Computed values

At the DFT-r2SCAN level, Sc₂₇(CN)N₂₆ (space group #107) shows a ρ_calc of 4.25 g/cc, an energy of cohesion of 6.52 eV per atom and a DOS at E_F of 0.087 per eV per atom.